DFT results

We ran rev-vdW-DF2 on a ferromagnetic Ni(100) slab with one Zn-for-Ni substitution 3.4 Å below the surface and found that its vertical position of Zn above the clean surface's outermost atoms is -3.42 Å, its distance of Zn from the ideal lattice position is 0.02 Å, its r(Zn–nearest Ni) is 2.48 Å, its Zn Bader charge is 0.28 e, its change in the slab's magnetic moment is -1.6 μ_B and its max. host atom displacement is 0.05 Å.